{"compound": "(10-12)-oriented BaAgP surface", "space_group": "P6_3/mmc", "system": "terminated by AgP over 2 Ba, from the bulk band edges", "method": "HSE06", "ionization potential (IP) [eV]": 2.98}